DFT results

W (space group Im-3m, no. 229), W vacancy at the 1/2⟨111⟩ 71° mixed dislocation, dislocation with b = 1/2⟨111⟩ lying along ⟨111⟩ in the (110) slip plane, defect–image distance 8.2 Å along the line by r2SCAN on PBEsol geometries (remark: this method missed its lab check) => dislocation binding energy Eb (Eb > 0 means attraction) 2.15 eV
Si (space group Fd-3m, no. 227), niobium impurity on silicon site at an intrinsic (vacancy-type) Frank partial dislocation, Burgers vector 1/3⟨111⟩, line along ⟨110⟩, fault plane (111), core structure: 5/7 ring, with every atom fourfold, one defect per 15.4 Å of line by r2SCAN meta-GGA (remark: this method missed its lab check) => binding energy to the dislocation in charge state 0 (positive = attractive) 2.29 eV, binding energy to the dislocation in charge state +1 (positive = attractive) 2.21 eV
SiC (space group P63mc, no. 186), substitutional Al on the Si site at the C core of the basal 90° Shockley partial dislocation, 4H polytype, Burgers vector 1/3⟨1-100⟩, line along ⟨11-20⟩, glide plane (0001), core structure: glide set, with the double-period reconstruction, one defect per 12.3 Å of line by dielectric-dependent r2SCAN hybrid on r2SCAN geometries (remark: the same calculation in r2SCAN missed its lab check in Si) => binding energy to the dislocation in charge state -1 (positive = attractive) 0.51 eV
Ir (space group Fm-3m), Ir vacancy at the 1/2⟨110⟩ edge dislocation, Burgers vector 1/2⟨110⟩, line along ⟨112⟩, glide plane (111), one defect per 9.4 Å of line by RPBE on PBEsol geometries (remark: the same calculation in r2SCAN missed its lab check in other metals) => dislocation binding energy Eb (Eb > 0 means attraction) 0.86 eV
Cu (space group Fm-3m, no. 225), substitutional Ag (Cu site) at the 1/2⟨110⟩ dislocation of edge character, dislocation with b = 1/2⟨110⟩ lying along ⟨112⟩ in the (111) slip plane, defect–image distance 8.7 Å along the line by RPBE on PBEsol geometries (remark: the same calculation in r2SCAN missed its lab check) => dislocation binding energy Eb (Eb > 0 means attraction) 0.24 eV
Nb (space group Im-3m, no. 229), Nb-site Si impurity at the screw dislocation (b = 1/2⟨111⟩), dislocation with b = 1/2⟨111⟩ lying along ⟨111⟩, defect–image distance 8.5 Å along the line by DFT (PBEsol) (remark: the same calculation in r2SCAN missed its lab check in other metals) => dislocation binding energy Eb (Eb > 0 means attraction) 0.20 eV
Au (space group Fm-3m, no. 225), Au-site Mn impurity at the 60° dislocation (b = 1/2⟨110⟩), dislocation with b = 1/2⟨110⟩ lying along ⟨110⟩ in the (111) slip plane, defect–image distance 8.7 Å along the line by r2SCAN on PBEsol geometries (remark: this method missed its lab check in other metals; only the best place tried, as it's hardly bound or is repelled) => dislocation binding energy Eb (Eb > 0 means attraction) 0.00 eV
Ru (space group P63/mmc, no. 194), rhenium solute on a ruthenium site at an edge ⟨a⟩ dislocation on the basal plane, Burgers vector b = 1/3⟨11-20⟩, dislocation line ∥ ⟨1-100⟩, glide plane (0001), defect spacing along the line 9.3 Å by DFT (PBEsol) (remark: the same calculation in r2SCAN missed its lab check in other metals) => dislocation binding energy Eb (Eb > 0 means attraction) 0.14 eV
Rh (space group Fm-3m, no. 225), substitutional Si (Rh site) at the 1/2⟨110⟩ dislocation of edge character, dislocation with b = 1/2⟨110⟩ lying along ⟨112⟩ in the (111) slip plane, defect–image distance 9.3 Å along the line by r2SCAN on PBEsol geometries (remark: this method missed its lab check in other metals) => dislocation binding energy Eb (Eb > 0 means attraction) 0.60 eV
GaAs (space group F-43m, no. 216), Mg_Ga at the As-core Lomer edge dislocation, Burgers vector 1/2⟨110⟩, line along ⟨110⟩, glide plane (001), core structure: 5/7 ring, one defect per 16.0 Å of line by dielectric-dependent r2SCAN hybrid on r2SCAN geometries (remark: the same calculation in r2SCAN missed its lab check in Si; includes the potential of a charged line, which depends on the cell; the crystal between the cell's cores is strongly sheared) => binding energy to the dislocation in charge state -1 (positive = attractive) 1.28 eV
GaN (space group P63mc, no. 186), Ga vacancy at the threading screw dislocation (TSD) with b = c, pure screw, b = [0001] along its own line, minimum-energy core found, single defect in a cell 10.4 Å long along the line by dielectric-dependent r2SCAN hybrid on r2SCAN geometries (remark: the same calculation in r2SCAN missed its lab check in Si) => dislocation binding energy with the Fermi level at the middle of the band gap, positive if attractive, defect charge -1 in the bulk and +1 at the dislocation core 6.44 eV
GaP (space group F-43m, no. 216), substitutional Mn on the Ga site at the P-core 30° Shockley partial, Burgers vector 1/6⟨112⟩, line along ⟨110⟩, glide plane (111), core structure: glide set, with its core atoms paired along the line, one defect per 15.4 Å of line by r2SCAN meta-GGA (remark: this method missed its lab check in Si; includes the potential of a charged line, which depends on the cell) => segregation energy to the dislocation with EF at VBM + 0.29 eV, sign chosen so that positive means attraction 0.74 eV, segregation energy to the dislocation with EF at VBM + 1 eV, sign chosen so that positive means attraction 0.61 eV
Co (space group P63/mmc, no. 194), sulfur solute on a cobalt site at an edge ⟨a⟩ dislocation on the basal plane, Burgers vector b = 1/3⟨11-20⟩, dislocation line ∥ ⟨1-100⟩, glide plane (0001), defect spacing along the line 8.7 Å by RPBE (remark: the same calculation in r2SCAN missed its lab check in other metals) => dislocation binding energy Eb (Eb > 0 means attraction) 0.42 eV
InP (space group F-43m, no. 216), Si substituting for In at the In core of a 90° Shockley partial, Burgers vector 1/6⟨112⟩, line along ⟨110⟩, glide plane (111), core structure: glide set, with the double-period reconstruction, one defect per 16.7 Å of line by r2SCAN meta-GGA (remark: this method missed its lab check in Si; includes the potential of a charged line, which depends on the cell) => binding energy to the dislocation in charge state +1 (positive = attractive) 0.67 eV
Mo (space group Im-3m), interstitial F at the 1/2⟨111⟩ screw dislocation, Burgers vector 1/2⟨111⟩, line along ⟨111⟩, one defect per 8.1 Å of line by DFT (PBEsol) (remark: the same calculation in r2SCAN missed its lab check in other metals) => dislocation binding energy Eb (Eb > 0 means attraction) 1.51 eV
Ti (space group P63/mmc, no. 194), sulfur interstitial at an ⟨a⟩ edge dislocation with {10-10} glide plane, b = 1/3⟨11-20⟩, ξ ∥ [0001], gliding on (1-100), periodic images of the defect 9.2 Å apart along the line by DFT (PBEsol) (remark: the same calculation in r2SCAN missed its lab check in other metals) => dislocation binding energy Eb (Eb > 0 means attraction) 0.78 eV